r²SCAN predicts that the (100) surface of Li6Sn8SbBr24 [C2/c] has an ionization energy of 5.58 eV. r²SCAN gives the (001) surface of CsHf4Ta2N9 [P-1] an ionization energy of 3.16 eV. r²SCAN+rVV10 predicts that the (011) surface of Tl3AgI4 [Pmmn] has an ionization energy of 5.90 eV. r²SCAN+rVV10 gives a (110)-oriented PtTiS4 surface [P4_122, No. 91] an ionization energy of 5.93 eV. r²SCAN gives a (110)-oriented CdIn2GeN4 surface [Pmn2_1, No. 31] an ionization energy of 5.26 eV. r²SCAN+rVV10 gives the (001) surface of Na2AgAs [Cmme] an ionization energy of 3.74 eV. r²SCAN gives a (001)-oriented Li3Y7Ge2S8 surface [P-1, No. 2] an ionization energy of 4.30 eV. r²SCAN gives the (010) surface of Zn2GaSbN4 [Pmn21] an ionization energy of 5.46 eV. r²SCAN predicts that a (0001)-oriented TlSbO3 surface [P-31c, No. 163] has an ionization energy of 5.68 eV. r²SCAN+rVV10 gives a (01-1)-oriented K3SbO4 surface [P-1, No. 2] an ionization energy of 3.93 eV. r²SCAN+D4 gives the (001) surface of LiZnSiO3(OH) [P21] an ionization energy of 7.74 eV. r²SCAN predicts that a (100)-oriented Tl2WO6 surface [P2_1/c, No. 14] has an ionization energy of 7.33 eV.